Computed values

Task: estimate the r2SCAN+rVV10 result for a free-standing (100) slab of tetragonal (P42/nmc) Hf<sub>0.5</sub>Zr<sub>0.5</sub>O<sub>2</sub> with 8 cation layers (Miller indices referred to a 3.6 × 3.6 × 5.2 Å cell, alternating Hf and Zr planes, under -1.5% biaxial strain, clean surfaces) (remark: not checked against measurements; the film left that phase as it relaxed, and what it became depends on the search).
Answer: slab excess energy over the equally strained bulk, divided by the combined area of both faces 1.614 J/m2, energy with respect to strain-free monoclinic bulk (P21/c) 562.8 meV per cation and absolute difference in E<sub>vac</sub> between the top and bottom surfaces 0.00 eV

Q: What does r2SCAN on r2SCAN+rVV10 geometries give for a free-standing (011) film of 7 cation layers cut from polar orthorhombic (Pca21) HfO2 (polar axis c, bare) (remark: not checked against measurements; includes the effect of the field from its faces' net charge; it may have no barrier to the lower form; only metastable)?
A: The surface excess energy per unit area relative to the parent crystal, averaged over both sides is 1.910 J/m2 and the energy above the bulk monoclinic (P21/c) polymorph is 694.1 meV per cation.

Task: estimate the r2SCAN on r2SCAN+rVV10 geometries result for a slab model of the orthorhombic Pca21 ZrO<sub>2</sub> (111) surface (free-standing, 6 cation layers) (bare slab, polar direction along c) (remark: not checked against measurements; includes the effect of the field from its faces' net charge).
Answer: surface excess energy per unit area relative to the parent crystal, averaged over both sides 1.375 J/m2 and energy above the bulk monoclinic (P21/c) polymorph 377.3 meV per cation